Calculated properties

PBEsol gives monoclinic Li₇Mn₅O₁₂ [P2/m] a density of states within about 0.4 eV of the Fermi level of 0.278 states/eV per atom, a spin polarisation near the Fermi level of -95.72 % and a largest spin moment on one atom of 2.175 μB.
r²SCAN+rVV10 predicts that orthorhombic SnSe [Pnma] ([010]–[001] shear strain: +1.12%) has a mean distance to the nearest neighbour of 2.755 Å, a shortest distance from Sn to its first shell of neighbours of 2.755 Å and a longest distance from Sn to its first shell of neighbours of 2.778 Å.